Computed values

r2SCAN ΔSCF on r2SCAN+rVV10 geometries gives an N atom (in C4H12NSi; bonded to 2 C and Si; accepting an H bond from O) of the adsorbed product of the step O-H* + SiH2(NEt2)2 → O-SiH2(NEt2)* + HNEt2 on hydroxylated α-cristobalite SiO$_2$(101) (single silanols, 4.9 OH/nm²) (adsorbate coverage of 0.61 per nm²) (remark: not checked against measurements; the product may have lower forms) a core-level N 1s binding-energy shift (relative to N bonded to 2 C and Si in gaseous SiH2(NEt2)2) of 0.90 eV, an initial-state part of the N 1s shift (relative to N bonded to 2 C and Si in gaseous SiH2(NEt2)2) of 1.48 eV and a final-state (screening) part of the N 1s shift (relative to N bonded to 2 C and Si in gaseous SiH2(NEt2)2) of -0.58 eV.
PBEsol ΔSCF on r2SCAN+rVV10 geometries gives an N atom (in CH5AlN; bonded to 2 H and Al; accepting 2 H bonds from N, donating an H bond to N) of the adsorbed product of the step N-AlMe2* + NH3 → N-AlMe(NH2)* + CH4 (earlier: AlMe3 monomer binds at N-H and loses Me as CH4) on AlN(10-10), with one NH2 on each top Al and one H on each top N (coverage 1.08 per nm²) (remark: not checked against measurements; the product may have lower forms) a nitrogen 1s core-electron binding energy shift (ΔCEBE) from N bonded to 3 H in gaseous NH$_3$ of -3.78 eV.
HSE06 ΔSCF on r2SCAN+rVV10 geometries predicts that an N atom (in C8H24N4Ta; bonded to 2 C and Ta, and to Al of the surface; one of 2 alike) of reacted Ta(NMe2)5 (split into C8H24N4Ta (on Al and O) and C2H6N (on Al)) on bare alpha-Al$_2$O$_3$ (0001) (adsorbate coverage of 0.73 per nm²) (remark: not checked against measurements; other products may be lower) has a core-level N 1s binding-energy shift (relative to N bonded to 2 C and Ta in gaseous Ta(NMe2)5, the mean over its unlike such atoms) of 1.51 eV.
HSE06 ΔSCF on r2SCAN+rVV10 geometries gives an N atom (bonded to 2 C and Si, and to Hf of the surface) of intact adsorbed SiMe2(NMe2)2 on am-HfO$_2$ with a surface OH concentration of 6.7 per nm² (adsorbate coverage of 0.84 per nm²) (remark: not checked against measurements; one small patch, and a learned potential made the glass) a change in N 1s binding energy from that of N bonded to one Si and 2 C in bis(dimethylamino)dimethylsilane vapour of -0.30 eV.
r2SCAN ΔSCF on HSE06 geometries gives an N atom (bonded to 3 Si at 1.75 to 1.79 Å; 4.4 Å into the amorphous Si3N4 from the interface) in a stack of Si$_3$N$_4$-covered Si(001) (remark: atoms' shifts narrowly missed their lab check; one small model of the interface) a N 1s core-level shift with respect to the mean binding energy in the a-Si$_3$N$_4$ interior of 0.09 eV.
PBEsol ΔSCF on r2SCAN geometries predicts that the N$_{\mathrm{O}}$-C$_{\mathrm{O}}$ complex in monoclinic HfO$_4$Zr (space group Pc) (polar orthorhombic phase, Hf and Zr in alternate (001) planes, charge +3, on the O site with 2 Hf at 2.04 to 2.13 Å and 1 Zr at 2.17 Å and the O site with 2 Hf at 2.13 to 2.25 Å and 2 Zr at 2.13 to 2.26 Å, atom: N with 1 C at 1.31 Å, 2 Hf at 2.22 to 2.45 Å and 2 Zr at 2.27 to 2.64 Å, part of the defect) (remark: such values missed their lab check) has a ΔE$_B$(N 1s) relative to N_O (q = -1) of 3.11 eV.
r2SCAN ΔSCF gives the H$_{\mathrm{i}}$-Zn$_{\mathrm{Ga}}$ complex in wurtzite GaN (space group P6$_3$mc) (charge 0, atom: N with 1 H at 1.02 Å and 3 Ga at 1.95 Å, 1.0 Å from the defect) (remark: such values missed their lab check) a ΔE$_B$(N 1s) relative to the perfect crystal of 0.86 eV, an initial-state term of ΔE$_B$(N 1s) (defective minus perfect crystal) of 0.48 eV and a final-state relaxation contribution to the N 1s BE shift from the perfect-lattice value of 0.38 eV.
r2SCAN ΔSCF on r2SCAN+rVV10 geometries gives an N atom (bonded to 2 C and Hf, and to Mg of the surface; N-C 1.46 Å, N-Hf 2.15 Å, N-surface Mg 2.29 Å; one of 2 alike) of intact adsorbed Hf(NMe2)4 on bare, unpassivated (100) MgO (adsorbate coverage of 0.71 per nm²) (remark: not checked against measurements) a N 1s core-level shift with respect to N bound to 2 C and Hf in gas-phase Hf(NMe2)4 of -0.59 eV, an initial-state N 1s CLS vs N bonded to 2 C and Hf in Hf(NMe2)4(g) of 0.14 eV and a ΔBE_final-state(N 1s) vs. N bonded to 2 C and Hf in Hf(NMe2)4(g) of -0.73 eV.
HSE06 ΔSCF on r2SCAN geometries predicts that the Ir$_{\mathrm{Si}}$ defect in beta-N$_4$Si$_3$ (space group P6$_3$/m) (charge +1, atom: N with 2 Si at 1.74 to 1.76 Å and 1 Ir at 1.84 Å, 1.8 Å from the defect) (remark: such values missed their lab check) has a N 1s XPS chemical shift vs. the equivalent site in the defect-free crystal of 1.42 eV and a N 1s core-level binding energy shift relative to the average over N sites in the perfect crystal of 1.12 eV.
HSE06 ΔSCF on r2SCAN+rVV10 geometries predicts that an N atom (bonded to 2 C and Al, and to Si of the surface; one of 2 alike) of intact adsorbed Al(NMe2)3 on bare Si(100), with buckled dimers (p(2×2)) (coverage 0.85 per nm²) (remark: not checked against measurements) has a N 1s XPS chemical shift from N bound to 2 C and one Al in gas-phase Al[N(CH3)2]3 of 1.23 eV.
PBEsol ΔSCF on r2SCAN+rVV10 geometries predicts that an N atom (in H5NSi3; bonded to 3 Si, and to Co of the surface) of reacted trisilylamine (split into H8NSi3 (on Co) and H (on Co)) on adsorbate-free Co(0001) (adsorbate coverage of 1.19 per nm²) (remark: not checked against measurements; other products may be lower) has a work-function-corrected N 1s binding energy shift vs. N with 3 bonded Si neighbours in SiH$_3$(NSi$_2$H$_6$) vapour (Φ of the adsorbate-free surface added) of -1.51 eV.
PBEsol ΔSCF on r2SCAN+rVV10 geometries gives an N atom (bonded to 2 C, and to Ti of the surface) of intact adsorbed pyridine on bare TiN(100) (coverage 0.86 per nm²) (remark: not checked against measurements) a core-level N 1s binding-energy shift (relative to N bonded to 2 C in gaseous pyridine, after adding the adsorbate-free surface's work function) of -3.83 eV.
HSE06 ΔSCF on r2SCAN geometries predicts that the H$_{\mathrm{i}}$-N$_{\mathrm{S}}$ complex in molybdenite (MoS$_2$) (space group P6$_3$/mmc) (2H polytype, at the measured lattice, charge 0, atom: N with 1 H at 1.02 Å and 3 Mo at 2.09 Å, part of the defect) (remark: such values missed their lab check) has a ΔE$_B$(N 1s) relative to N_S (q = -1) of 1.75 eV.
PBEsol ΔSCF on r2SCAN+rVV10 geometries gives an N atom (bonded to N, and to Ru of the surface) of intact adsorbed N2 on Ru(0001), with a quarter layer of O in hcp hollows (2×2) (coverage 0.99 per nm²) (remark: not checked against measurements) a N 1s binding energy shift relative to N bonded to N in gas-phase N$_2$, after adding the work function of the adsorbate-free surface of -4.32 eV.
HSE06 ΔSCF on r2SCAN+rVV10 geometries predicts that an N atom (in C8H25N4Sn; bonded to 2 C and Sn; one of 2 alike) of reacted Sn(NMe2)4 (turned into C8H25N4Sn (with H from the slab, on Ga and O)) on am-InGaZnO$_4$ with a surface OH concentration of 6.9 per nm² (adsorbate coverage of 0.86 per nm²) (remark: not checked against measurements; one small patch, and a learned potential made the glass; the surface is metastable, as it has a lower form; other products may be lower) has a ΔE$_B$(N 1s) vs. gas-phase Sn[N(CH3)2]4 (N bonded to 2 C and Sn) of -0.05 eV.
PBEsol ΔSCF on r2SCAN+rVV10 geometries gives an N atom (in C4H13N2OZr; bonded to 2 C and Zr) of the adsorbed product of the step O-Zr(NMe2)3* + H2O → O-Zr(NMe2)2(OH)* + HNMe2 (earlier: Zr(NMe2)4 binds at O-H and loses NMe2 as HNMe2) on hydroxylated monoclinic ZrO2(-111), with 4.5 bridging OH per nm² (coverage 0.75 per nm²) (remark: not checked against measurements; the product may have lower forms) a N 1s binding energy shift with respect to N bound to 2 C and one Zr in gas-phase TDMAZr of -0.46 eV.
HSE06 ΔSCF on r2SCAN+rVV10 geometries predicts that an N atom (bonded to 2 C, and to Ge of the surface) of intact adsorbed pyridine on pristine p(2×2)-reconstructed Ge(100) with buckled dimers (adsorbate coverage of 0.78 per nm²) (remark: not checked against measurements; less sure, as electrons probably drifted into a level that the hole pulls down) has a core-level N 1s binding-energy shift (relative to N bonded to 2 C in gaseous pyridine) of 0.53 eV.
r2SCAN ΔSCF on r2SCAN+rVV10 geometries predicts that an N atom (in C6H19N3Si; bonded to H, 2 C and Si) of reacted SiH(NMe2)3 (rearranged) on Ir(111) surface with a 1/4 ML (2×2) oxygen overlayer in fcc hollow sites (adsorbate coverage of 0.98 per nm²) (remark: not checked against measurements; other products may be lower; the hole is probably overscreened in this small cell) has a N 1s core-level shift relative to N bonded to 2 C and Si in gas-phase SiH(NMe2)3, with the work function of the adsorbate-free surface added of 2.76 eV and a final-state (screening) part of the N 1s shift (relative to N bonded to 2 C and Si in gaseous SiH(NMe2)3, after adding the adsorbate-free surface's work function) of -2.14 eV.
PBEsol ΔSCF on HSE06 geometries gives an N atom (bonded to 4 Si at 1.79 to 2.02 Å; 5.9 Å from the defect's centre; 1.7 Å into the amorphous Si4O5N2 from the interface) at a Si vacancy (charge 0; 1.8 Å into the Si from the interface) in a stack of Si4O5N2 on Si(001) (remark: atoms' shifts narrowly missed their lab check; one small model of the interface; atoms move off their sites; not converged with the cell's size) an E$_B$(N 1s, with defect) − E$_B$(N 1s, same atom without defect) of 1.50 eV and an initial-state component of the N 1s CLS vs. the same atom in the defect-free cell of 2.08 eV.
PBEsol ΔSCF on r2SCAN+rVV10 geometries predicts that an N atom (bonded to N, and to Al and 2 Ni of the surface) of intact adsorbed N2O on bare, unpassivated (110) NiAl (adsorbate coverage of 1.08 per nm²) (remark: not checked against measurements; at best metastable, as a reacted form is lower) has a N 1s binding energy shift relative to N bonded to N in gas-phase N$_2$O, after adding the work function of the adsorbate-free surface of -5.36 eV.
PBEsol ΔSCF on r2SCAN geometries predicts that an N atom (bonded to 6 Ti at 2.08 to 2.16 Å; 3.0 Å from the defect's centre; 2.2 Å into the electrode from the electrode's outer plane) at an N vacancy (4.3 Å into the electrode from the electrode's outer plane) in a stack of amorphous HfO$_2$ capacitor with TiN(001) electrodes and 5.2 excess O atoms per nm² (remark: atoms' shifts narrowly missed their lab check; one small model of the interface; the stack has a lower, rebuilt form; includes a wider rearrangement of the stack) has an E$_B$(N 1s, with defect) − E$_B$(N 1s, same atom without defect) of 0.41 eV, an initial-state component of the N 1s CLS vs. the same atom in the defect-free cell of 0.33 eV and a screening part of the defect-induced N 1s core-level shift (same atom, with vs. without the defect) of 0.08 eV.
HSE06 ΔSCF gives an N atom (bonded to 1 H at 1.02 Å and 2 Si at 1.77 to 1.80 Å; 1.8 Å into the amorphous Si3N4 from the interface at the N face (000-1) of Al0.25Ga0.75N) in a stack of Si$_3$N$_4$ on the polar planes of Al$_{0.25}$Ga$_{0.75}$N (remark: atoms' shifts narrowly missed their lab check; one small model of the interface; includes this model's interface dipole) a N 1s binding energy shift relative to the average inside the Al$_{0.25}$Ga$_{0.75}$N layer of 0.84 eV.
r2SCAN ΔSCF on r2SCAN+rVV10 geometries gives an N atom (in C6H6N; bonded to H and C, and to 2 W of the surface) of the adsorbed product of the step aniline → NHPh* + H* (aniline dissociates at a bond to H) on bare W(110) (coverage 0.88 per nm²) (remark: not checked against measurements; the product may have lower forms) a core-level N 1s binding-energy shift (relative to N bonded to 2 H and C in gaseous aniline, after adding the adsorbate-free surface's work function) of -1.86 eV, an initial-state part of the N 1s shift (relative to N bonded to 2 H and C in gaseous aniline, after adding the adsorbate-free surface's work function) of 1.56 eV and a final-state (screening) part of the N 1s shift (relative to N bonded to 2 H and C in gaseous aniline, after adding the adsorbate-free surface's work function) of -3.42 eV.
RPBE ΔSCF on r2SCAN+rVV10 geometries predicts that an N atom (bonded to N) of intact adsorbed N2 on bare Rh(111) (coverage 1.01 per nm²) (remark: not checked against measurements) has a N 1s binding energy shift relative to N bonded to N in gas-phase N$_2$, after adding the work function of the adsorbate-free surface of -5.90 eV.
RPBE ΔSCF on r2SCAN+rVV10 geometries gives an N atom (bonded to 2 C and Si, and to Si of the surface; one of 2 alike) of intact adsorbed SiMe2(NMe2)2 on (111)-oriented CoSi$_2$ with a bare surface ending in the atomic planes Si, Co, Si (adsorbate coverage of 0.91 per nm²) (remark: not checked against measurements) a vacuum-referenced N 1s binding-energy shift (work function of the adsorbate-free surface added) vs. gas-phase SiMe2(NMe2)2 (N bonded to 2 C and Si) of 1.53 eV.
PBEsol ΔSCF on r2SCAN+rVV10 geometries predicts that an N atom (in C6H18N3Si; bonded to 2 C and Si, and to Ru of the surface) of reacted SiH(NMe2)3 (split into C6H18N3Si (on Ru) and H (on Ru)) on bare, unpassivated (110) RuAl (adsorbate coverage of 1.00 per nm²) (remark: not checked against measurements; other products may be lower) has a N 1s core-level shift relative to N bonded to 2 C and Si in gas-phase SiH(NMe2)3, with the work function of the adsorbate-free surface added of -0.18 eV.